Computed values

At the HSE06+D3(BJ) level, a neutral H interstitial in CuP2O4H4 [P21/c] (44-atom cell, from the pure elements) (remark: doubtful: it includes the strain energy of another functional's geometry) shows an E_f of 0.85 eV.
According to r²SCAN, V_Rh[0] (next to 3 Rh and 5 Zn) in Zn5Rh5Sr2 [Pmmm] (24-atom cell, μ_i = μ_i(pure element)) has an E_f of 1.39 eV.
At the r²SCAN level, a neutral Co vacancy (next to 5 Co and 7 Ni) in CoNi [Pmmn] (24-atom cell, Ni-rich) shows an E_f of 1.79 eV.
According to GGA-PBEsol, Cu_Pt[0] (site 3 of 4) in Sn2CuPt9 [P4/mmm] (24-atom cell, μ_i = μ_i(pure element)) has an E_f of 0.08 eV.
At the r²SCAN level, Ta_Co[0] (site 1 of 2) in AlCo6Ta [P-6m2] (24-atom cell, μ_i = μ_i(pure element)) shows an E_f of 0.88 eV.
According to r²SCAN+SOC, V_C[0] in GaAuTi4C2 [P-6m2] (32-atom cell, μ_i = μ_i(pure element)) (remark: doubtful: it includes the strain energy of another functional's geometry) has an E_f of 3.12 eV.
According to r²SCAN, V_Sb[0] in NiInSb [F-43m] (24-atom cell, μ_i = μ_i(pure element)) (remark: doubtful) has an E_f of 1.42 eV.
According to r²SCAN+D3(BJ), a neutral Ta-on-W antisite in TaWS4 [Pmmn] (24-atom cell, from the pure elements) has an E_f of -0.81 eV.
At the SevenNet-l3i5 (machine-learned potential) level, V_Ir[0] in NiIr2La2 [C2/m] (30-atom cell, μ_i = μ_i(pure element)) shows an E_f of 1.83 eV.
At the MS-PBEl level, a neutral Al vacancy in Ba2Al [I4/mmm] (27-atom cell, Al-rich) (remark: doubtful: it includes the strain energy of another functional's geometry) shows an E_f of 0.32 eV.
According to PET-OMAD-S (machine-learned potential), a neutral H interstitial in TaAu4 [C2/m] (30-atom cell, Au-rich) has an E_f of 0.88 eV.
At the HSE level, V_In[0] (site 1 of 2) in GaIn4ScN6 [P3] (36-atom cell, μ_i = μ_i(pure element)) shows an E_f of 6.46 eV.
According to r²SCAN, V_Pt[0] (site 3 of 4) in GaPt9Hf2 [P4/mmm] (24-atom cell, μ_i = μ_i(pure element)) has an E_f of 2.22 eV.
According to r²SCAN+rVV10, H_i[0] in Au3NiKC6N6 [P312] (34-atom cell, μ_i = μ_i(pure element)) (remark: doubtful: it includes the strain energy of another functional's geometry) has an E_f of 1.35 eV.
According to PET-OMat-S (machine-learned potential), Ge_Ag[0] (site 3 of 3) in SnAg4Sr2Ge3 [P-4m2] (30-atom cell, μ_i = μ_i(pure element)) has an E_f of -0.16 eV.
At the GGA-PBEsol level, V_Tb[0] in TbNaS2 [R-3m] (28-atom cell, μ_i = μ_i(pure element)) shows an E_f of 7.56 eV.
According to LDA, a neutral Ni vacancy (4-fold site) in AgNi5Te8 [I-4m2] (28-atom cell, from the pure elements) has an E_f of 0.12 eV.
At the r²SCAN level, V_K[0] in Ag3K2RbSb2 [R-3m] (32-atom cell, μ_i = μ_i(pure element)) shows an E_f of 2.21 eV.
According to HSE, V_S[0] (site 3 of 4) in Zn4Hg3S7 [I-4m2] (28-atom cell, μ_i = μ_i(pure element)) (remark: doubtful: it includes the strain energy of another functional's geometry) has an E_f of 2.01 eV.
At the MACE-MPA-0 (machine-learned potential) level, a neutral Y vacancy in MgY3Sc3Se8 [R-3m] (30-atom cell, from the pure elements) shows an E_f of 1.41 eV.
At the r²SCAN level, La_Ca[0] in ZnLaCa [I4mm] (27-atom cell, μ_i = μ_i(pure element)) shows an E_f of -0.06 eV.
According to SevenNet-0 (machine-learned potential), a neutral Ir vacancy (next to 12 Ir) in Ir3Rh [P4/mmm] (32-atom cell, Ir-rich) has an E_f of 1.47 eV.
At the r²SCAN+SOC level, Pt_Mg[0] in Ga3Pt4MgSr2 [P-4m2] (40-atom cell, μ_i = μ_i(pure element)) (remark: doubtful: it includes the strain energy of another functional's geometry) shows an E_f of 0.71 eV.
According to rVV10, V_W[0] (next to 4 S and 2 Se) in W3TaS7Se [Pm] (24-atom cell, μ_i = μ_i(pure element)) has an E_f of 4.71 eV.
At the SevenNet-l3i5 (machine-learned potential) level, O_i[0] in SbP [P-1] (supercell size: 36 atoms, chemical potential limit: Sb-rich) (remark: doubtful: it includes the strain energy of another functional's geometry) shows an E_f of -1.77 eV.
At the GGA-PBEsol level, V_Nb[0] in Nb4Ba3KO12 [P4/mmm] (40-atom cell, μ_i = μ_i(pure element)) (remark: doubtful) shows an E_f of 4.11 eV.
At the r²SCAN level, V_La[0] in Ni4LaSi [Cmmm] (36-atom cell, μ_i = μ_i(pure element)) shows an E_f of 4.08 eV.
At the HSE level, La_i[0] in Zn4LaMg2 [I4/mmm] (28-atom cell, μ_i = μ_i(pure element)) (remark: doubtful: it includes the strain energy of another functional's geometry) shows an E_f of 5.46 eV.
At the GGA-PBEsol level, a neutral H interstitial in Sc5Ge3 [Fmmm] (32-atom cell, Ge-rich) shows an E_f of -1.20 eV.
At the MACE-MPA-0 (machine-learned potential) level, Sb_i[0] in YLaAsSb [R3m] (28-atom cell, μ_i = μ_i(pure element)) shows an E_f of 2.04 eV.
At the rev-vdW-DF2 level, a neutral Pd vacancy (site 6 of 7) in PtPd14Bi [Amm2] (32-atom cell, from the pure elements) (remark: doubtful: it includes the strain energy of another functional's geometry) shows an E_f of 0.57 eV.
At the r²SCAN+D4 level, V_Cs[0] in CdAuCsSe2 [C2/m] (30-atom cell, μ_i = μ_i(pure element)) shows an E_f of 3.70 eV.